Formula & Symmetry & Case & Theory & Remark & Result \\
\hline
GaLiTe$_2$ & - & atomically thin sheet & DFT (PBEsol) & doubtful & near-Fermi-level density of states (DOS, window half-width ≈ 0.2 eV) 0.288 states/eV per atom \\
TaWSi4 & C2/m & +1.2% biaxial strain in the (010) plane & DFT (PBE) & - & near-Fermi-level density of states (DOS, window half-width ≈ 0.2 eV) 0.258 states/eV per atom; strain-induced change in total energy 4.756 meV per atom; avg. in-plane stress (+ = tension) 4.435 GPa \\
CrMo$_2$N$_4$Nb & P$\bar{6}$m2 & - & DFT (PBE) & - & near-Fermi-level density of states (DOS, window half-width ≈ 0.2 eV) 0.465 states/eV per atom \\
L12 Ag$_3$Mg & Pm$\bar{3}$m & - & PBE+SOC & - & near-Fermi-level density of states (DOS, window half-width ≈ 0.2 eV) 0.290 states/eV per atom; mean Fermi velocity ⟨v$_F$⟩ 12.19 10⁵ m/s \\